Calculated properties

| Compound | Symmetry | System | Functional | Remark | Result |
|---|---|---|---|---|---|
| intermetallic SrPtIn | Pnma, no. 62 | - | r²SCAN | - | net transport spin polarization along the majority-spin direction 0.00 %; lowest intraband plasma frequency over all polarization directions 3.40 eV; maximum directional plasma frequency ω_p,max 4.69 eV; ρ × λ 19.1 10⁻¹⁶ Ω m²; ρ_0λ along the optimal transport axis 12.8 10⁻¹⁶ Ω m²; ρλ figure of merit along the least favorable axis 27.9 10⁻¹⁶ Ω m² |
| MgAu₂GeSe₄ | I4̄, no. 82 | - | r2SCAN+rVV10 | - | calculated density 6.69 g/cc; formation energy with respect to competing phases 151 meV per atom; atomization energy per atom 3.40 eV/atom |
| Ba2Al3Ge | Pmm2 | - | r²SCAN | - | calculated density 3.93 g/cc; formation energy with respect to competing phases 28 meV per atom; atomization energy per atom 3.55 eV/atom; total density of states (TDOS) at E_F 0.49 per eV per atom |
| sodium hexahydroxogermanate (Na₂Ge(OH)₆) | R3̄, no. 148 | - | r2SCAN+rVV10 | - | mean atomic volume 8.3 Å³/atom |
| cesium praseodymium mercury telluride CsPrHgTe₃ | Cmcm, no. 63 | - | r2SCAN+rVV10 | 4f moments left out | net magnetic moment μ 0.00 μB/atom |
| hafnium nickel arsenide HfNi₄As₂ | P4₂/mnm, no. 136 | - | r²SCAN | - | ΔH_f -0.51 eV/atom |
| Ag₂Ga₂Se₃S | C2, no. 5 | (110)-oriented surface | r²SCAN | - | surface energy σ 0.37 J m⁻² |
| barium dysprosium zinc oxide Ba₅Dy₈Zn₄O₂₁ | I4/m, no. 87 | - | PBE0 | 4f levels left out | theoretical smallest direct gap 5.67 eV |
| Y₂AlGe₂Si | Pnma, no. 62 | (103)-oriented surface | r²SCAN | - | WF 3.39 eV |
| Al₂SbAs | P4̄m2, no. 115 | - | DD-r2SCANH with spin-orbit coupling | - | theoretical band gap 1.34 eV |
| GePN₃ | P2₁, no. 4 | (201̄)-oriented surface | r²SCAN | - | surface energy σ 1.52 J m⁻² |
| CuS2Br6 | P-1 | (10-1) surface | r2SCAN+rVV10 | - | WF 5.93 eV |